Simulation summary

a bilayer of ZrSSe (Se-Zr-S from the bottom) on GaSe midway between AbbA BaC and AbbA CbA stacking, sites lettered from the bottom, anions in capitals, strained to a common lattice
functional: optB86b-vdW
remark: not checked against measurements; sensitive to the choice of valence shells
ΔE vs. AbbA BaC stacking: 5.91 meV per unit cell
perpendicular distance between facing atomic planes of neighbouring layers: 3.232 Å